Simulation summary

crystal & symmetry & case & theory & remark & result & measured \\
\hline
2H-tungsten disulfide & P6$_{3}$/mmc & $\mathrm{Al_{W}}$ & r²SCAN+rVV10 with HSE06 band edges & a charge may not be stable; this method missed its lab check & charge-state transition level (2-/3-) referenced to the VBM 1.57 eV; charge-state transition level (2-/3-) under the CBM 0.01 eV & - \\
rutile (titanium dioxide) & - & $\mathrm{Ta_{Ti}}$ & r²SCAN with HSE06 band edges + a polaron self-interaction correction & spin-orbit coupling matters here, and is left out; less sure for a partly filled d or f shell; the host's gap is unsure; this method missed its lab check & charge-state transition level (+/0) referenced to the VBM 3.21 eV; charge-state transition level (+/0) under the CBM 0.16 eV & - \\
CuAu-ordered GaAlAs$_{2}$ & P$\bar{4}$m2 & $\mathrm{Zn_{Ga}}$, alloy with an ordered atomic arrangement & DD-RSH-CAM & may be too deep; this method missed its lab check & charge-state transition level (0/-) referenced to the VBM 0.30 eV; charge-state transition level (0/-) under the CBM 1.74 eV & - \\
monoclinic HfO2 & P21/c & Sr on Hf's site next to interstitial H, net spin 0 μB at charge +1 and 1 μB at charge 0 & HISS & one charge is never the lowest (negative U); this method missed its lab check & charge-state transition level (+/0) referenced to the VBM 1.56 eV; charge-state transition level (+/0) under the CBM 5.02 eV & - \\
adsorbed Sn adatom on a free-standing single puckered layer of SnSe & - & - & HSE06 hybrid DFT & an unsure charge correction; a charge is only barely stable; such values missed their lab check & charge-state transition level (-/2-) referenced to the VBM 1.57 eV; charge-state transition level (-/2-) under the CBM 0.03 eV; absolute (-1/-2) transition level (vacuum level = 0) -3.20 eV & - \\
4H-silicon carbide & P6$_{3}$mc & $\mathrm{As_{C}}$, Wyckoff 2b site, 4-fold coordinated by Si, mean neighbour distance 1.88 Å & r²SCAN with HSE06 band edges + a hydrogenic model with r²SCAN's band mass & the host's gap may be too narrow; this method missed its lab check & charge-state transition level (+/0) referenced to the VBM 3.09 eV; charge-state transition level (+/0) under the CBM 0.05 eV & SiC (4H, P63mc): defect level below the conduction band = 66.8 meV (for As, donor, hexagonal site), defect level below the conduction band = 67 meV (for As, donor, hexagonal site, Hall effect) \\
interstitial Cr inside the layer in free-standing monolayer 2H-MoTe2 & - & - & HSE06 hybrid DFT & such values missed their lab check & charge-state transition level (2+/+) referenced to the VBM -0.48 eV; charge-state transition level (2+/+) under the CBM 2.05 eV; absolute (+2/+1) transition level (vacuum level = 0) -5.69 eV; charge-state transition level (+/0) referenced to the VBM 0.42 eV; charge-state transition level (+/0) under the CBM 1.15 eV; absolute (+1/0) transition level (vacuum level = 0) -4.80 eV & - \\
Hf on Mo's site in free-standing monolayer 2H-MoSe2 & - & - & dielectric-dependent range-separated hybrid r²SCAN & such values missed their lab check & charge-state transition level (-/2-) referenced to the VBM 1.82 eV; charge-state transition level (-/2-) under the CBM 0.61 eV; absolute (-1/-2) transition level (vacuum level = 0) -4.16 eV & - \\
diamond cubic Si & Fd-3m & vacancy of Si, net spin 0 μB at charge +2 and 1 μB at charge +1 & DD-r²SCAN & may be wrong, to judge by measurements & charge-state transition level (2+/+) referenced to the VBM 0.03 eV; charge-state transition level (2+/+) under the CBM 1.12 eV & - \\
cristobalite-like germanium diselenide & I$\bar{4}$2d & $\mathrm{Mg_{i}}$ & DD-RSH-CAM & a lower state may be missing; this method missed its lab check & charge-state transition level (2+/0) referenced to the VBM 1.73 eV; charge-state transition level (2+/0) under the CBM 1.14 eV & - \\
GaAl$_{7}$N$_{8}$ & Cm & $\mathrm{Ni_{i}}$, alloy with an ordered atomic arrangement & DD-RSH-CAM & a lower state may be missing; less sure for a partly filled d or f shell; a charge may not be stable; this method missed its lab check & charge-state transition level (0/-) referenced to the VBM 5.62 eV; charge-state transition level (0/-) under the CBM 0.36 eV; charge-state transition level (-/2-) referenced to the VBM 5.69 eV; charge-state transition level (-/2-) under the CBM 0.30 eV & - \\
A-lanthana & - & nearest-neighbor $\mathrm{H_{i}}$–$\mathrm{O_{i}}$ pair, ground-state configuration in each charge state & HSE06 hybrid DFT & not checked against measurements & charge-state transition level (+/-) referenced to the VBM 1.83 eV; pressure coefficient of ε(+1/-1) − E$_{V}$ 15 meV/GPa; pressure coefficient of the (+1/-1) transition level relative to the conduction band, as depth below the CBM -9 meV/GPa & - \\
wurtzite GaN & P63mc & interstitial Ga, net spin 1 μB at charge +2 and 0 μB at charge +1 & DD-r²SCAN & - & charge-state transition level (2+/+) referenced to the VBM 2.29 eV; charge-state transition level (2+/+) under the CBM 1.40 eV & - \\
α-quartz SiO2 & P3221 & vanadium (V, which isn't a vacancy) on Si's site, net spin 0 μB at charge +1 and 1 μB at charge 0 & HSE06 hybrid DFT & - & charge-state transition level (+/0) referenced to the VBM 2.89 eV; charge-state transition level (+/0) under the CBM 4.94 eV & - \\
aluminum nitride (AlN) & - & $\mathrm{V_{N}}$, ground-state configuration in each charge state & HSE06 hybrid DFT & not checked against measurements & charge-state transition level (+/0) referenced to the VBM 4.24 eV; pressure coefficient of ε(+1/0) − E$_{V}$ 1 meV/GPa; pressure coefficient of the (+1/0) transition level relative to the conduction band, as depth below the CBM 42 meV/GPa & - \\
tetragonal BaTiO3 & P4mm & Zn on Ba's site & DD-RSH-CAM & the perfect host is probably unstable at 0 K; the carriers may be the host's own; a charge may not be stable & charge-state transition level (4+/3+) referenced to the VBM 0.89 eV; charge-state transition level (4+/3+) under the CBM 3.45 eV; charge-state transition level (3+/0) referenced to the VBM 1.16 eV; charge-state transition level (3+/0) under the CBM 3.19 eV & - \\
ferroelectric lithium tantalate & R3c & $\mathrm{Sn_{Ta}}$ & r²SCAN with HSE06 band edges + a polaron self-interaction correction & the host's gap is unsure; the carriers probably lie mostly on the host's atoms; this method missed its lab check & charge-state transition level (0/-) referenced to the VBM 1.20 eV; charge-state transition level (0/-) under the CBM 4.24 eV & - \\
Fe on Mo's site beside an adatom of H in free-standing monolayer 2H-MoS2 & - & - & HSE06 hybrid DFT & such values missed their lab check & charge-state transition level (0/-) referenced to the VBM 1.49 eV; charge-state transition level (0/-) under the CBM 0.73 eV; absolute (0/-1) transition level (vacuum level = 0) -4.89 eV; charge-state transition level (-/2-) referenced to the VBM 2.65 eV; charge-state transition level (-/2-) under the CBM -0.43 eV; absolute (-1/-2) transition level (vacuum level = 0) -3.73 eV & - \\
beta-silicon nitride & - & $\mathrm{Hf_{Si}}$, total magnetic moment 1 μB for q = -1 and 0 μB for q = -2 & HSE06 hybrid DFT & - & charge-state transition level (-/2-) referenced to the VBM 5.04 eV; charge-state transition level (-/2-) under the CBM 0.73 eV & - \\
Re on Hf's site in free-standing monolayer 1T-HfSe2 & - & - & HSE06 hybrid DFT & such values missed their lab check & charge-state transition level (0/-) referenced to the VBM 1.16 eV; charge-state transition level (0/-) under the CBM 0.20 eV; absolute (0/-1) transition level (vacuum level = 0) -4.97 eV; charge-state transition level (-/2-) referenced to the VBM 1.58 eV; charge-state transition level (-/2-) under the CBM -0.22 eV; absolute (-1/-2) transition level (vacuum level = 0) -4.56 eV & - \\
HZO (HfZrO$_{4}$) & P2$_{1}$ & $\mathrm{C_{Zr}}$, alloy with an ordered atomic arrangement & HSE06 hybrid DFT & the host's gap may be too narrow & charge-state transition level (0/2-) referenced to the VBM 4.27 eV; charge-state transition level (0/2-) under the CBM 1.48 eV & - \\
beta-Ga2O3 & C2/m & Si on O's site, on the 4i site with 3 Ga neighbours at a mean 1.87 Å & DD-RSH-CAM & the host's gap may be too wide & charge-state transition level (4+/2+) referenced to the VBM 4.30 eV; charge-state transition level (4+/2+) under the CBM 1.44 eV; charge-state transition level (2+/0) referenced to the VBM 4.47 eV; charge-state transition level (2+/0) under the CBM 1.27 eV & - \\
Se_int inside the layer in free-standing GaSe monolayer & - & - & r²SCAN+rVV10 with spin–orbit coupling & such values missed their lab check & charge-state transition level (2+/+) referenced to the VBM -0.69 eV; charge-state transition level (2+/+) under the CBM 3.26 eV; absolute (+2/+1) transition level (vacuum level = 0) -6.75 eV; charge-state transition level (+/0) referenced to the VBM -0.24 eV; charge-state transition level (+/0) under the CBM 2.81 eV; absolute (+1/0) transition level (vacuum level = 0) -6.30 eV & - \\
extra W atom on the Se side of free-standing Janus monolayer WSSe in the 2H phase & - & - & rev-vdW-DF2 & the same atoms are lower as another defect; such values missed their lab check & charge-state transition level (0/-) referenced to the VBM 1.71 eV; charge-state transition level (0/-) under the CBM 0.03 eV; absolute (0/-1) transition level (vacuum level = 0) -3.93 eV & - \\